Computed values

Formula	Space group	Functional	Result
rhombohedral lead nickel fluoride PbNiF8	R-3	r2SCAN	cell volume per atom 12 Å3/atom
tetragonal CsSnICl2	P4/mbm	HSE06	net magnetization 0.0 μB per atom